DFT results

Task: estimate the r²SCAN + Landauer transport result for the bcc Mo(110) / about 15 Å of melt-quenched TaN / bcc Mo(110) junction (the lowest in energy of 3 small samples, listed from the bottom up, close-packed rows parallel) (remark: this method missed its lab check on sharp joins of pure metals; a learned potential made the glass).
Answer: resistance-area product 5.74 fΩ m², mean electron reflectance 86.9 % and ballistic Landauer conductance per unit area 0.1514 ×10¹⁵ S/m²